We ran r2SCAN on HSE06 geometries on the Si_Al–Sc_Al pair in wurtzite aluminum nitride (charge 0, spin 1/2, about C1 symmetry, nucleus: Al with 4 N at 1.87 to 1.90 Å, 5.29 Å from the atom with the most spin) (remark: the isotropic part lacks core polarization) and found that its isotropic hyperfine parameter a for ²⁷Al is 27.9 MHz and its ²⁷Al anisotropic hyperfine constant b (A∥ = a + 2b) is 0.91 MHz. We ran DD-PBE0 on HSE06 geometries on the Ge_Al–C_O pair in alpha-alumina (space group R-3c) (charge +1, spin 1, about C1 symmetry, nucleus: Al with 5 O at 1.79 to 1.99 Å and 1 C at 2.19 Å, 2.19 Å from the atom with the most spin) (remark: the isotropic part lacks core polarization) and found that its isotropic hyperfine parameter a for ²⁷Al is 19.0 MHz and its ²⁷Al anisotropic hyperfine constant b (A∥ = a + 2b) is 5.81 MHz.